DFT results

r2SCAN+rVV10 predicts that GeB2F8 [C2/m] has a formation energy of -2.77 eV/atom. r²SCAN gives AuLaAs [P63/mmc] a formation energy of -1.15 eV/atom. r²SCAN predicts that MoV2 [Fmmm] has a formation energy of -0.07 eV/atom. r2SCAN+rVV10 predicts that BiBa2At [R-3m] has a formation energy of -1.49 eV/atom. r2SCAN+U predicts that RbPu2Cl7 [Cmmm] has a formation energy of -2.40 eV/atom. r²SCAN predicts that Au2ScCa2 [P4/mbm] has a formation energy of -0.67 eV/atom. r²SCAN gives CaAgNaF4 [Imma] a formation energy of -2.91 eV/atom. r²SCAN predicts that Al3MgCa3Ge2 [P-62m] has a formation energy of -0.44 eV/atom. r²SCAN predicts that scandium phosphate [Cmcm] has a formation energy of -3.10 eV/atom. r²SCAN gives AlZn2Sc [P4/mmm] a formation energy of -0.35 eV/atom. r²SCAN predicts that PdY4Ge3 [Pmm2] has a formation energy of -0.95 eV/atom. r²SCAN gives SnNiY2 [P21/m] a formation energy of -0.62 eV/atom. r²SCAN predicts that Sc8Ni2In [C2/m] has a formation energy of -0.23 eV/atom. r²SCAN predicts that GaNiFe2 [P4/mmm] has a formation energy of -0.17 eV/atom. r²SCAN predicts that CeRhSi [Pnma] has a formation energy of -1.01 eV/atom. r²SCAN predicts that InFe8Nb3 [P3m1] has a formation energy of -0.01 eV/atom. r2SCAN+rVV10 predicts that SnUSe4 [C2/m] has a formation energy of -0.89 eV/atom. r²SCAN predicts that BeAlH5 [P21] has a formation energy of -0.07 eV/atom. r²SCAN predicts that Zr2Rh3Pt3 [Pmmm] has a formation energy of -0.97 eV/atom. r2SCAN+U gives ULiNa2Br6 [P21/c] a formation energy of -1.76 eV/atom. r²SCAN gives Ga7Hf [Fm-3m] a formation energy of -0.07 eV/atom. r2SCAN+rVV10 gives NiGeSe3 [C2/m] a formation energy of -0.29 eV/atom. r²SCAN predicts that La4Zn3Ge [P4/mmm] has a formation energy of -0.44 eV/atom. r2SCAN+rVV10 gives C14H6CoKN2O8 [I41/a] a formation energy of -0.59 eV/atom.